r2SCAN+rVV10 gives Rh4NiMn5 (space group P3m1) a D(E) averaged from about 0.2 eV below to about 0.2 eV above E_F of 0.900 states/eV per atom, a spin polarization near E_F of 1.79 % and a largest local magnetic moment (spin contribution) of 3.956 μ_B.

PBEsol predicts that copper silver selenide (AgCuSe) (space group P6₃/mmc) (lattice fixed to that of NaCuSe) has a D(E) averaged from about 0.2 eV below to about 0.2 eV above E_F of 0.088 states/eV per atom.

WC predicts that SbB₃N₂P₂ (space group P3m1) has a D(E) averaged from about 0.2 eV below to about 0.2 eV above E_F of 0.136 states/eV per atom.

r2SCAN+rVV10 gives AlCo₆Ni (space group P4/mmm) a D(E) averaged from about 0.2 eV below to about 0.2 eV above E_F of 0.809 states/eV per atom, a spin polarization near E_F of -70.49 % and a largest local magnetic moment (spin contribution) of 2.025 μ_B.

MS-B86bl predicts that Al₃Ir₇ (space group C2/m) (lattice fixed to that of Pt₇Al₃) has a D(E) averaged from about 0.2 eV below to about 0.2 eV above E_F of 0.682 states/eV per atom.

rev-vdW-DF2 gives Sc2Se (space group P-3m1) a D(E) averaged from about 0.2 eV below to about 0.2 eV above E_F of 0.986 states/eV per atom.

r2SCAN gives Ni₂RhFe₇ (space group P3m1) a D(E) averaged from about 0.2 eV below to about 0.2 eV above E_F of 1.018 states/eV per atom, a spin polarization near E_F of -60.09 % and a largest local magnetic moment (spin contribution) of 2.781 μ_B.

Measurements on TaN (ε, P-62m) find a Young's modulus of 575.65 GPa (293 K). PBEsol predicts that delta-tantalum nitride has a D(E) averaged from about 0.2 eV below to about 0.2 eV above E_F of 0.410 states/eV per atom, a Fermi velocity averaged over the Fermi surface of 9.732 10⁵ m/s, a G_VRH of 130.1 GPa, a VRH-averaged elastic modulus E of 348.2 GPa, a stiffness matrix element C11 of 783.9 GPa and a stiffness matrix element C12 of 145.9 GPa.

BLYP predicts that AlIn2N2P (space group P3m1) has a D(E) averaged from about 0.2 eV below to about 0.2 eV above E_F of 0.099 states/eV per atom.

r2SCAN gives Cd₂Hg₂S₃Se (space group P4/mmm) (lattice fixed to that of Pb₂Cd₂S₃Se) a D(E) averaged from about 0.2 eV below to about 0.2 eV above E_F of 0.276 states/eV per atom.

HSE06 predicts that Ga₅PtU (space group P4/mmm) (remark: doubtful: the cells may be in different spin or electronic states, so their differences needn't come from the stated change) has a D(E) averaged from about 0.2 eV below to about 0.2 eV above E_F of 0.268 states/eV per atom.

PBEsol gives SnCdCu₂SeTe₃ (space group Cm) (-1% [100] uniaxial strain) a D(E) averaged from about 0.2 eV below to about 0.2 eV above E_F of 0.065 states/eV per atom, a strain-induced change in total energy of 0.501 meV/atom and an axial stress under uniaxial loading (tensile positive) of -0.553 GPa.